Simulation summary

| formula | system | functional | remark | bulk energy difference ΔE, parent phase minus monoclinic (P21/c) phase [meV per cation] |
|---|---|---|---|---|
| free-standing (111) slab of polar orthorhombic (Pca21) ZrO2 with 3 cation layers | polar axis along c, bare slab, optimized in-plane lattice constants, areas and face labels from the as-cut cell and its polarization | one-shot HSE06 on r2SCAN+rVV10 orbitals and geometries | not checked against measurements | 62.4 |
| free-standing (111) slab of polar orthorhombic (Pca21) Hf0.5Zr0.5O2 with 5 cation layers | polar axis along c, alternating Hf and Zr planes, 1 HF adsorbed per 45 Å² surface cell on each side | r2SCAN+rVV10 | not checked against measurements | 38.7 |